First-principles data

At the r2SCAN+U level, FeRuBr6 (P312) shows a ΔE_f of -0.54 eV per atom.
According to r2SCAN+U+rVV10, rhombohedral LiTiCl₃ (R3c) has a ρ_calc of 2.64 g/cm³ and an energy relative to competing phases of 25 meV per atom.
At the r²SCAN level, rhombohedral InTaF₆ (R3̄) shows a volume of 16.3 Å^3/atom.
According to r2SCAN+rVV10, orthorhombic cobalt(III) oxide hydroxide (Pna2₁) has a total magnetic moment per atom of 0.00 Bohr magnetons per atom.